Within r2SCAN+rVV10, the KAcRh4As4(100) surface (C2/m) (alternative termination) is found to have an E_surf of 0.88 J/m2.
Within DFT-PBE, CsCl-type FeSi is found to have a net magnetization of 0.00 μB per atom. As measured, FeSi (phase not stated) has a saturation moment per atom of 0.1 μB (5 K, disordered alloy, per Fe atom, magnetisation measurements).
AgAuS2 (P21/c) was studied in DFT-r2SCAN, where its net magnetization equals 0.00 μB per atom.
Within DFT-PBE, ThIr2B2 (Fddd) is found to have a net magnetization of 0.00 μB per atom.
the MgPdPt(111) surface (Cmmm) was studied in DFT-r2SCAN, where its E_surf equals 1.60 J/m2.
the TiTc4OsN2(10-13) surface (P-6m2) was studied in DFT-r2SCAN, where its E_surf equals 2.99 J/m2.
Within DFT-r2SCAN, BaTa2O6 (P-31m) is found to have a mass density of 7.01 g/cc, an energy relative to competing phases of 16 meV/atom and a cohesive energy of 7.12 eV atom⁻¹. As measured, BaTa2O6 (hexagonal, P6/mmm) has a density of 7.65 g/cm³ (experimental density).
Within B3LYP-D3(BJ) saddle energies with OrbMol vibrations in Eyring rates, HF in the presence of O=C(O)C(F)(F)C(F)(F)F at 3000 Pa and 120 °C (remark: the pressure is the additive's, beside 1,000 Pa of HF) is found to have a nitride etch rate via the additive pathway normalized to the total nitride etch rate of 1 and a decimal logarithm of the selectivity in favour of nitride of 8.74.
Within r2SCAN+D4, LuTeBr (P21/m) is found to have a ΔEf of -1.72 eV atom⁻¹.
Within DFT-r2SCAN, the MgPt2Si(10-12) surface (P63/mmc) is found to have an E_surf of 1.36 J/m2.
Within DFT-r2SCAN, a N(O) center in InGaO3 II is found to have a defect Huang-Rhys factor S of 19.6 and a RT width of the acceptor PL band of 0.62 eV.
HgInGaS4 (I-4) was studied in DFT-HSE06, where its calculated smallest valence-to-conduction band separation at the same k-point equals 2.38 eV.